First-principles data

- dried a-SiO2 with strained, exposed Si atoms and 1.4 free OH groups per nm², C atom (bonded to 2 H, C and Al; one of 3 alike) of intact adsorbed AlEt3, adsorption density 0.69 nm⁻²: r2SCAN+rVV10 (remark: one small patch, and a learned potential made the glass; the surface is metastable, as it has a lower form; at best metastable, as a reacted form is lower) bond length d(C-H) 1.10 angstrom, d(C–C) 1.54 angstrom, bond length d(C-Al) 1.98 angstrom, height along the surface normal, measured from the adsorbate-free slab's topmost heavy atom -0.1 angstrom
- wurtzite AlN (P63mc), C on N's site next to interstitial H, charge +1, Cs symmetry: HSE06 at r2SCAN's lattice length of the defect's C-H bond 1.103 angstrom
- hydroxylated (111) surface of bixbyite-type In2O3 with a bridging OH coverage of 3.4 nm⁻², C atom (in C2H3O2; bonded to 3 H and C) of the adsorbed product of the step OH* + AcOH → OAc* + H2O, adsorption density 0.56 nm⁻²: r2SCAN+rVV10 (remark: the product may have lower forms) bond length d(C-H) 1.09 angstrom, d(C–C) 1.51 angstrom, height along the surface normal, measured from the adsorbate-free slab's topmost heavy atom 2.7 angstrom
- H–Si(100)(2×1) with one Si–H bond per dimer atom, C atom (in C6H14O3V; bonded to 3 H and C; one of 4 alike) of the adsorbed product of the step Si-H* + VO(OiPr)3 → Si-VO(OiPr)2* + iPrOH, adsorption density 0.85 nm⁻²: r2SCAN+rVV10 (remark: the product may have lower forms) bond length d(C-H) 1.09 angstrom, d(C–C) 1.52 angstrom, height along the surface normal, measured from the adsorbate-free slab's topmost heavy atom 4.5 angstrom
- amorphous HfO2 with 6.7 F per nm², C atom (bonded to 3 H and C; 0.6 Å above the adsorbate-free surface's top heavy atom; one of 2 alike) of intact adsorbed AlEt3, coverage 0.84 per nm²: r2SCAN+rVV10 (remark: one small patch, and a learned potential made the glass; the surface is metastable, as it has a lower form) bond length d(C-H) 1.09 angstrom, d(C–C) 1.54 angstrom
- bare Ru(0001), C atom (bonded to H and 2 C) of intact adsorbed HfCp2Me2, coverage 0.99 per nm²: r2SCAN+rVV10 (remark: partly dissociated, with a bond stretched by over 18%) bond length d(C-H) 1.08 angstrom, C-C bond length (min) 1.40 angstrom, maximum bond distance r_max(C–C) 1.41 angstrom, height along the surface normal, measured from the adsorbate-free slab's topmost heavy atom 3.4 angstrom
- OH-terminated anatase TiO2(001) (4.7 terminal OH nm⁻²), C atom (bonded to H and 2 N) of intact adsorbed imidazole, adsorption density 0.78 nm⁻²: r2SCAN+rVV10 (remark: the real surface's full reconstruction is left out) bond length d(C-H) 1.08 angstrom, smallest bonded C–N distance 1.33 angstrom, largest bond length d(C–N) 1.34 angstrom, height along the surface normal, measured from the adsorbate-free slab's topmost heavy atom 1.2 angstrom
- clean Co(0001), C atom (in CH3; bonded to 3 H, and to 3 Co of the surface) of the adsorbed product of the step NMe2* → NMe* + CH3* (earlier: NMe2 is adsorbed alone), adsorption density 1.19 nm⁻²: r2SCAN+rVV10 (remark: the product may have lower forms) bond length d(C-H) 1.11 angstrom, shortest C–Co bond length to the surface 2.15 angstrom, longest C–Co bond length to the surface 2.18 angstrom, height along the surface normal, measured from the adsorbate-free slab's topmost heavy atom 1.7 angstrom